{"formula": "gas-phase dissociation BMe3(thf) → BMe2(thf) + CH3", "case": "thf: tetrahydrofuran", "xc": "PBE0-D3(BJ)//ωB97X-D3(BJ)", "remark": "not checked against measurements", "BDE(0 K) [eV]": 4.06}
{"formula": "gas-phase dissociation GaMe2(OAc) → GaMe2 + OAc", "xc": "CCSD(T)//ωB97X-D3(BJ)", "remark": "not checked against measurements", "BDE(0 K) [eV]": 5.17}
{"formula": "gas-phase dissociation InF3(OMe2) → InF3 + Me2O", "xc": "CCSD(T)//ωB97X-D3(BJ)", "remark": "not checked against measurements", "BDE(0 K) [eV]": 1.24}
{"formula": "gas-phase dissociation VCl3(OtBu) → VCl2(OtBu) + Cl", "xc": "PBE0-D3(BJ)//ωB97X-D3(BJ)", "remark": "not checked against measurements", "BDE(0 K) [eV]": 3.11}
{"formula": "gas-phase dissociation SeMe(tBu) → Se(tBu) + CH3", "xc": "r²SCAN-D4//ωB97X-D3(BJ)", "remark": "not checked against measurements", "BDE(0 K) [eV]": 2.47}
{"formula": "gas-phase dissociation NbO(OH)(OiPr)2 → NbO(OiPr)2 + OH", "xc": "B2GP-PLYP-D3(BJ)//ωB97X-D3(BJ)", "remark": "not checked against measurements", "BDE(0 K) [eV]": 5.16}
{"formula": "gas-phase dissociation AsMe2(OtBu) → AsMe(OtBu) + CH3", "xc": "CCSD(T)//ωB97X-D3(BJ)", "remark": "not checked against measurements", "BDE(0 K) [eV]": 2.70}
{"formula": "gas-phase dissociation Fe(cod) → Fe + cod", "case": "cod: 1,5-cyclooctadiene", "xc": "PBE0-D3(BJ)//ωB97X-D3(BJ)", "remark": "not checked against measurements", "BDE(0 K) [eV]": 1.08}
{"formula": "gas-phase dissociation Co(vtms)(CO)(NO) → Co(vtms)(NO) + CO", "case": "vtms: vinyltrimethylsilane", "xc": "B2GP-PLYP-D3(BJ)//ωB97X-D3(BJ)", "remark": "not checked against measurements", "BDE(0 K) [eV]": 1.71}
{"formula": "gas-phase dissociation Co(CO)2(NO)(NMe3) → Co(CO)2(NO) + NMe3", "xc": "PBE0-D3(BJ)//ωB97X-D3(BJ)", "remark": "not checked against measurements", "BDE(0 K) [eV]": 1.10}
{"formula": "the gas-phase dissociation BCl2(NiPr2) → BCl2 + NiPr2", "xc": "ωB97M-V//ωB97X-D3(BJ)", "remark": "not checked against measurements", "BDE(0 K) [eV]": 5.30}
{"formula": "the gas-phase dissociation GaMe2(tBu) → GaMe(tBu) + CH3", "xc": "CCSD(T)//ωB97X-D3(BJ)", "remark": "not checked against measurements", "BDE(0 K) [eV]": 3.21}